Simulation summary

We ran DFT-HSE06 on tetragonal ordered Ag2Te0.5S2.5 (space group I4/m, No. 87) (at p = 7.5 GPa) and found that its electronic density of states near the Fermi level (within about 0.2 eV) is 0.376 states/eV per atom.
When tetragonal YC2 is calculated with TM, the electronic density of states near the Fermi level (within about 0.2 eV) is 0.258 states/eV per atom and the mean Fermi speed is 9.242 10⁵ m/s.
We ran PBEsol+SOC on Ru4Ir5 (space group I4/mmm) and found that its electronic density of states near the Fermi level (within about 0.2 eV) is 0.896 states/eV per atom.
We ran DFT-HSE06 on Mn8Sn (space group I4/mmm) (+2% uniaxial strain along [001], other dimensions held) and found that its electronic density of states near the Fermi level (within about 0.2 eV) is 0.487 states/eV per atom, its elastic strain energy is 5.159 meV atom⁻¹ and its applied uniaxial stress (σ > 0 for tension) is 7.032 GPa.
When rhombohedral CrAs2Se6 (space group R3, No. 146) ((0001) biaxial strain, ε = +1.6%) is calculated with r2SCAN+rVV10, the electronic density of states near the Fermi level (within about 0.2 eV) is 0.560 states/eV per atom, the spin polarisation of the electronic states near the Fermi level is 79.07 %, the maximum local spin moment is 2.924 Bohr magnetons, the elastic strain energy is 2.472 meV atom⁻¹ and the direction-averaged in-plane stress σ_ip (positive for tension) is 1.047 GPa.
We ran DFT-PBEsol on Ti2Ru7 (space group Fmmm) (+1.5% uniaxial strain along [001]) and found that its electronic density of states near the Fermi level (within about 0.2 eV) is 1.262 states/eV per atom, its elastic strain energy is 2.310 meV atom⁻¹ and its applied uniaxial stress (σ > 0 for tension) is 3.276 GPa.
When trigonal Pd2In3 (space group P-3m1, No. 164) ((0001) biaxial strain, ε = +1.2%) is calculated with DFT (LDA), the electronic density of states near the Fermi level (within about 0.2 eV) is 0.312 states/eV per atom.
We ran r2SCAN+rVV10 on tetragonal Ti3Co2Cu2 (space group I4/mmm, No. 139) and found that its electronic density of states near the Fermi level (within about 0.2 eV) is 0.686 states/eV per atom, its spin polarisation of the electronic states near the Fermi level is -29.18 % and its maximum local spin moment is 1.235 Bohr magnetons.
We ran DFT-HSE06 on hexagonal Cu2Ge3 (space group P63/mmc, No. 194) (lattice fixed to that of Au2Ge3) and found that its electronic density of states near the Fermi level (within about 0.2 eV) is 0.414 states/eV per atom.
When rhombohedral CoNiO3 (space group R-3, No. 148) is calculated with optB88-vdW, the electronic density of states near the Fermi level (within about 0.2 eV) is 0.424 states/eV per atom, the spin polarisation of the electronic states near the Fermi level is 90.48 % and the maximum local spin moment is 0.799 Bohr magnetons.
We ran DFT-HSE06 on CeRu2Sb2 (space group I4/mmm) and found that its electronic density of states near the Fermi level (within about 0.2 eV) is 0.326 states/eV per atom, its spin polarisation of the electronic states near the Fermi level is -0.67 % and its maximum local spin moment is 0.975 Bohr magnetons.
We ran DFT-PBEsol on orthorhombic Sc2PtAgAl4 (space group Amm2, No. 38) and found that its electronic density of states near the Fermi level (within about 0.2 eV) is 0.301 states/eV per atom.
When LuFeSi (space group P4/nmm) is calculated with r2SCAN+rVV10, the electronic density of states near the Fermi level (within about 0.2 eV) is 0.677 states/eV per atom.
We ran DFT (LDA) on monoclinic NbWS4 (space group P2/m, No. 10) and found that its electronic density of states near the Fermi level (within about 0.2 eV) is 0.480 states/eV per atom.
We ran DFT-PBEsol on monoclinic NiPdSn2 (space group P21/m, No. 11) and found that its electronic density of states near the Fermi level (within about 0.2 eV) is 0.424 states/eV per atom.
We ran HISS on orthorhombic SrRu2Ga5 (space group Immm, No. 71) (+1.5% shear deformation between [010] and [100]) and found that its electronic density of states near the Fermi level (within about 0.2 eV) is 0.395 states/eV per atom, its elastic strain energy is 0.651 meV atom⁻¹ and its shear stress is 0.744 GPa.
When ErCoC (space group P42/mmc) (+1.6% uniaxial strain along [100]) is calculated with DFT-PBEsol, the electronic density of states near the Fermi level (within about 0.2 eV) is 1.941 states/eV per atom, the spin polarisation of the electronic states near the Fermi level is -76.48 %, the maximum local spin moment is 2.669 Bohr magnetons, the elastic strain energy is 3.689 meV atom⁻¹ and the applied uniaxial stress (σ > 0 for tension) is 5.147 GPa.
We ran DFT (LDA) on trigonal TiPt2SSe5 (space group P3m1, No. 156) and found that its electronic density of states near the Fermi level (within about 0.2 eV) is 0.200 states/eV per atom.
When L21 ZrCo2Ga ((001) biaxial strain, ε = +2%) is calculated with DFT-PBEsol, the electronic density of states near the Fermi level (within about 0.2 eV) is 0.526 states/eV per atom, the mean Fermi speed is 2.762 10⁵ m/s, the spin polarisation of the electronic states near the Fermi level is 54.17 %, the maximum local spin moment is 0.557 Bohr magnetons, the magnetocrystalline anisotropy energy (MAE, easy axis positive) is -0.003 meV atom⁻¹ and the K_MCA (> 0 for an easy axis) is -0.030 MJ/m³.
When tetragonal Pb2BiTaO6 (space group P4/mmm, No. 123) (at p = 6 GPa) is calculated with DFT-r2SCAN, the electronic density of states near the Fermi level (within about 0.2 eV) is 0.189 states/eV per atom.
We ran DFT-HSE06 on YP (space group Pm-3m) and found that its electronic density of states near the Fermi level (within about 0.2 eV) is 0.232 states/eV per atom.
We ran DFT-PBEsol on In2Ga2N3As (space group P3m1) (-0.8% uniaxial strain along [0001]) and found that its electronic density of states near the Fermi level (within about 0.2 eV) is 0.094 states/eV per atom, its elastic strain energy is 0.550 meV atom⁻¹ and its applied uniaxial stress (σ > 0 for tension) is -1.323 GPa.
We ran HISS on monoclinic Fe2Ni3Pd4 (space group C2/m, No. 12) and found that its electronic density of states near the Fermi level (within about 0.2 eV) is 0.239 states/eV per atom, its spin polarisation of the electronic states near the Fermi level is -32.02 % and its maximum local spin moment is 3.542 Bohr magnetons.
When Hf2TiSe6 (space group C2/m) (-1% uniaxial strain along [010]) is calculated with DFT (LDA), the electronic density of states near the Fermi level (within about 0.2 eV) is 0.131 states/eV per atom.